{"formula": "tetragonal Na2PdH4", "sg": "I4/mmm, no. 139", "xc": "DFT (r2SCAN)", "rms atomic displacement of sodium per Cartesian direction at 0 K [Å]": 0.074, "rms atomic displacement of palladium per Cartesian direction at 0 K [Å]": 0.045, "rms atomic displacement of hydrogen per Cartesian direction at 0 K [Å]": 0.151}
{"formula": "tetragonal ordered In0.5Al0.5Te", "sg": "I4/mcm, no. 140", "xc": "r2SCAN + SOC", "remark": "The undoped crystal's own electrons and holes change the coefficient by 10 μV/K or more up to 10¹⁹ per cm³ at 300 K, up to 10¹⁹ at 600 K and up to 10²⁰ at 900 K, and the second set's often at heavier doping and lower temperature too. Those values hang on the gap, and on giving electrons and holes the same relaxation time. r2SCAN usually makes a gap too narrow. HSE06 gives these bands a gap of 0.18 eV", "Seebeck tensor component Saa at 300 K without doping [μV/K]": 120, "Seebeck tensor component Saa at 600 K without doping [μV/K]": 98, "Seebeck tensor component Saa at 900 K without doping [μV/K]": 79, "thermopower S (undoped, c direction, 300 K) [μV/K]": -164, "thermopower S (undoped, c direction, 600 K) [μV/K]": -179, "thermopower S (undoped, c direction, 900 K) [μV/K]": -184}
{"formula": "rhombohedral AgPS2", "sg": "R-3, no. 148", "case": "temperature: 300 K", "xc": "DFT (r2SCAN)", "cubic anharmonic force as a percentage of the harmonic force at classical thermal displacements": 20, "four-phonon share of heat-carrying phonon scattering in per cent": 14, "percentage contribution of tunneling to thermal conductivity": 19}
{"formula": "RbCu3S2", "sg": "C2/m", "xc": "DFT (r2SCAN)", "highest LO frequency of the IR-active modes [cm⁻¹]": 315}
{"formula": "Ca5P8", "sg": "C2/m", "case": "holes", "xc": "r2SCAN + SOC", "maximum S²σ/τ at 300 K [×10¹⁰ W/(m K² s)]": 9.2, "maximum S²σ/τ at 600 K [×10¹⁰ W/(m K² s)]": 21, "maximum S²σ/τ at 900 K [×10¹⁰ W/(m K² s)]": 30}
{"formula": "orthorhombic dicalcium silicide", "xc": "DFT (r2SCAN)", "strongest infrared line wavenumber [cm⁻¹]": 192, "highest infrared intensity among the vibrational modes [km/mol]": 495, "combined IR intensity of all vibrational modes [km/mol]": 2135, "highest LO frequency of the IR-active modes [cm⁻¹]": 303}
{"formula": "B2 ScIr", "xc": "HSE06 + SOC", "intrinsic electrical conductivity divided by the relaxation time at 300 K [×10¹⁸ per Ω m s]": 100, "intrinsic electrical conductivity divided by the relaxation time at 600 K [×10¹⁸ per Ω m s]": 110, "intrinsic electrical conductivity divided by the relaxation time at 900 K [×10¹⁸ per Ω m s]": 120}
{"formula": "cubic V8C7", "sg": "P4_332, no. 212", "case": "temperature: 300 K", "xc": "DFT (r2SCAN)", "median mean free path of heat-carrying phonons [nm]": 170, "κ-weighted median phonon speed [km/s]": 5.2, "median τph (heat carriers) [ps]": 29}
{"formula": "tetragonal ordered Ga0.5Al0.5Sb", "sg": "I-42d, no. 122", "xc": "r2SCAN+rVV10 and r2SCAN", "highest longitudinal piezoelectric constant e [C m⁻²]": 0.17, "highest longitudinal piezoelectric charge constant d [pC/N]": 2.0, "largest shear piezoelectric modulus d [pC/N]": 3.7, "absolute value of the hydrostatic piezoelectric modulus dh [pC/N]": 0.0, "highest longitudinal piezoelectric coefficient g [mV m/N]": 16.8, "largest squared thickness coupling factor [%]": 0.2}
{"formula": "orthorhombic Ba2FeInO5", "sg": "Cmc2_1, no. 36", "case": "temperature: 300 K", "xc": "r2SCAN+U", "median mean free path of heat-carrying phonons [nm]": 19, "κ-weighted median phonon speed [km/s]": 2.2, "median τph (heat carriers) [ps]": 9.1}
{"formula": "La2SnO2S3", "sg": "Pnma", "xc": "DFT (r2SCAN)", "average phonon frequency of the La atoms [cm⁻¹]": 130, "average phonon frequency of the Sn atoms [cm⁻¹]": 146, "average phonon frequency of the O atoms [cm⁻¹]": 356, "average phonon frequency of the S atoms [cm⁻¹]": 222}
{"formula": "tetragonal Ag2AlBO4", "sg": "I-4, no. 82", "xc": "DFT (r2SCAN)", "vibrational contribution to the free energy at 50 K [meV/atom]": 79, "vibrational contribution to the free energy at 100 K [meV/atom]": 76, "vibrational contribution to the free energy at 200 K [meV/atom]": 64, "vibrational contribution to the free energy at 298 K [meV/atom]": 46, "vibrational contribution to the free energy at 600 K [meV/atom]": -43, "vibrational contribution to the free energy at 1000 K [meV/atom]": -215}